Simulation summary

## CaNi2O4 in Cmcm, #63
DFT (r2SCAN) results
atomic volume: 9.8 Å³ per atom

## IrOY3 in Cmcm, #63
r2SCAN+rVV10 results
atomic volume: 20.1 Å³ per atom